DFT results

threefold-coordinated C atom with one dangling bond and three Si neighbours, near the interface between SiO2 and the polar (0001) and (000-1) faces of 4H-SiC (model no. 4), 1.0 Å into the 4H-SiC from interface 2, the C face, (000-1), of 4H-SiC against SiO2 by TASK (remark: one site in one model; shallow levels aren't counted) => stable charge state in the p-type limit (EF at the top of the 4H-SiC valence band) 0.00 e, stable charge state for EF at the 4H-SiC conduction band minimum -1 e